First-principles data

CsMnVCl₆ (#149), (11-20) surface plane, 6.3 Å thick film by WC => IP 5.48 eV
GaBP₂ (#156), (11-20) surface plane, 8.7 Å thick film by LDA => IP 5.41 eV
HfH₂Se₂ (#12), (110) surface plane, 13.2 Å thick film by mBEEF => IP 6.80 eV
chalcopyrite LiAlTe₂, (110) surface plane, 11.2 Å thick film by TASK => IP 6.05 eV
SrInP (#62), (100) surface plane, 3.7 Å thick film by SCAN+rVV10 => IP 3.76 eV
Th2N2S (P-3m1), (11-20) surface, 8.0 Å film by PBEsol => IP 3.75 eV
SiSSe (#14), free-standing 2D crystal, 1-layer-thick film by rVV10 => IP 6.23 eV
MnGa2O4 (C2/m), (110) surface, 8.6 Å film by LDA (remark: not the ground state) => IP 4.60 eV